First-principles data

r²SCAN run on OsTi on amorphous ZrO2 (remark: a learned potential made the glass) finished: workfunction of the detached gate metal = 3.65 eV, work of separation with slabs frozen at the interface geometry = 3.67 J/m^2
r²SCAN+rVV10 with HSE06 band edges run on Ga2AsP (100) [P-4m2] [zincblende (110)] deposited on KYS2 (10-14) [R-3m] finished: barrier height for holes going from Ga2AsP to KYS2 = 1.37 eV, barrier height for electrons going from KYS2 to Ga2AsP = -0.118 eV
r²SCAN run on Ti2NbGa (Cmcm), partner: Cu(001), face: (0 1 0) finished: r²SCAN adhesion energy per unit area on copper (001) = 3.30 J/m^2, wetting ratio with the copper (001) surface calculated using the r²SCAN meta-GGA = 0.94, interface energy γ_int with the (001) face of copper from r²SCAN = 0.57 J/m^2
HSE06 with r²SCAN's spin-orbit shift run on CdCl2 on Mo0.5W0.5Te2 finished: calculated band gap of Mo0.5W0.5Te2 = 1.29 eV, calculated band gap of CdCl2 = 5.39 eV
r²SCAN with HSE06 band edges run on Zr3Pb on an Al2O3 substrate (remark: a learned potential made the glass; doubtful) finished: Schottky barrier to the valence band = 4.53 eV
r²SCAN+rVV10 run on ZnSiAs2 (100) [I-42d] with a BaO2 (001) [I4/mmm] overlayer finished: work of separation = 1.31 J/m^2, minimum distance across the interface d_min = 1.76 Å, interface dipole (ID) = -1.79 eV
r²SCAN+rVV10 with HSE06 band edges run on KI (100) [Fm-3m] deposited on Si (110) [Fd-3m], fit 2 finished: barrier height for holes going from KI to Si = -1.68 eV, barrier height for electrons going from Si to KI = 1.92 eV
r²SCAN+rVV10 with HSE06 band edges run on Re (0001) [P63/mmc] on top of SiO2 (01-11) [P3221] (remark: this method failed a lab check: a barrier's change between two metals on one substrate) finished: Schottky barrier to the conduction band = 3.19 eV, Schottky barrier to the valence band = 4.68 eV